First-principles data

Ag4TeSe3S2 (Cm); DFT (PBEsol) (remark: doubtful: the cell and its end members may not have kept one structure); energy of mixing from Ag4TeSe5 and Ag4TeS5 in the I4/m structure: 1.992 meV/atom